{"formula": "Mo(110) surface reaction step Al(CH₃)₂(s) + MoO₂Br₂(s) → Al(CH₃)₂Br(s) + MoO₂Br(s), with (s) denoting an adsorbed surface species", "xc": "harmonic transition-state theory on r2SCAN+rVV10//rev-vdW-DF2", "remark": "the same calculation in rev-vdW-DF2 missed its lab check on barriers; only an estimate, as no saddle converged; a reactant or product has no intact minimum", "log10 of the forward reaction rate per site in s⁻¹ at unit coverages and 200 °C": 8.2, "log10 of the forward reaction rate per site in s⁻¹ at unit coverages and 300 °C": 8.8, "log10 of the forward reaction rate per site in s⁻¹ at unit coverages and 400 °C": 9.3}
{"formula": "the reaction Ru(chd)(CO)3* → Ru(cyclo[CH2CHCHCHCHCH])(CO)3* + H* on Ru(10-15)", "case": "chd: 1,3-cyclohexadiene", "xc": "harmonic transition-state theory on optB88-vdW//rev-vdW-DF2", "remark": "the same calculation in rev-vdW-DF2 missed its lab check on barriers; the barrier may be far too high, as the path may not begin at the reactant's lowest pose; it probably has a faster way to split", "log10 of the forward rate constant in s⁻¹ at 200 °C": 6.2, "log10 of the forward rate constant in s⁻¹ at 300 °C": 7.5, "log10 of the forward rate constant in s⁻¹ at 400 °C": 8.5, "log10 of the reverse rate coefficient in s⁻¹ per surface site at 300 °C, for unit coverages of the reacting species": -6.1, "log10 of the fraction of gas-phase collisions with the surface that lead to reaction at 300 °C": 0.0}